First-principles data

PET-OMAD-S (machine-learned potential) gives the (11-20) surface of KIrSe2 (R-3m) (9.7 Å film) a surface energy per unit area of 0.87 J m-2.
r2SCAN+SOC predicts that V8Mo(101) surface (I4/mmm, tetragonal) (t_film = 11.3 Å) (remark: doubtful: it includes the strain energy of another functional's geometry) has a surface energy per unit area of 2.79 J m-2.